With GGA-PBEsol, we obtain for the Mn-Fe-Co-Pd compound MnFeCoPd (P4mm) an electronic DOS in a window of about ±0.2 eV centered on the Fermi energy of 1.233 states/eV per atom, an average vF of 2.055 10⁵ m/s, a spin polarization near EF of 36.17 %, a Hill shear modulus of 77.89 GPa, a VRH-averaged elastic modulus E of 205.9 GPa and an elastic tensor component C11 of 303.0 GPa.